{"formula": "hcp Ru0.833Pt0.167 random solid solution with the (0001) plane displaced by (1/2)(1/3)[1-100]", "case": "without segregation", "xc": "RPBE on r2SCAN geometries", "remark": "not checked against measurements", "generalized stacking fault energy [mJ/m²]": 694}
{"formula": "aluminum", "sg": "Fm-3m", "case": "midpoint of the 1/6[11-2](111) slip path, in a short supercell", "xc": "RPBE on r2SCAN geometries", "remark": "not checked against measurements", "generalized stacking fault energy [mJ/m²]": 147}
{"formula": "hcp Ru0.833Ir0.167 random solid solution with the (0001) plane displaced by (1/2)(1/3)[1-100]", "case": "without segregation", "xc": "PBEsol on r2SCAN geometries", "remark": "not checked against measurements", "generalized stacking fault energy [mJ/m²]": 995}
{"formula": "generalized stacking fault at half of the 1/6[11-2] displacement on (111) in a random fcc Cu0.5Au0.5 alloy", "case": "without segregation", "xc": "r2SCAN", "remark": "not checked against measurements", "generalized stacking fault energy [mJ/m²]": 107}
{"formula": "the midpoint of the slip by 1/6[11-2] on (111) in a random fcc Ag0.833Mg0.167 alloy", "case": "without segregation", "xc": "r2SCAN", "remark": "not checked against measurements", "generalized stacking fault energy [mJ/m²]": 93.7}